Simulation summary

compound, case, method, remark, largest free energy barrier at 25 °C measured from the reactants or any preceding minimum [kJ/mol], decadic logarithm of the Eyring–Polanyi rate per bond in s⁻¹ at 25 °C with the pre-formed etchant complex at 1 mol dm⁻³
Si-O bond scission in Si(OSiH3)(CH3)2-OSiH3 (low-k SiCOH cluster model) by aqueous OH⁻ in the presence of N(CH3)4⁺, "3 additional explicit water molecules, 1 M preassociated etchant, associative pathway", ωB97M-V/C-PCM//B3LYP-D4, this method missed its lab check, 53.2, 3.5